DFT results

Q: What does DFT-r2SCAN give for orthorhombic FeAlB in No. 63?
A: The volume per atom is 10 Å^3/atom.

Task: estimate the DFT-r2SCAN result for Ni5Rh2Ga in P4/mmm.
Answer: magnetic moment 0.6 μB per atom

Task: estimate the DFT-r2SCAN result for the (01-18) surface of Y2NiBi2 in R3m.
Answer: H2 adsorption energy ΔE_ads in the molecular state from r2SCAN -0.79 eV

Q: What does r²SCAN+rVV10 give for tetragonal Cs2SrTa2O7 in No. 139?
A: The formation energy from the elements is -3.0 eV/atom.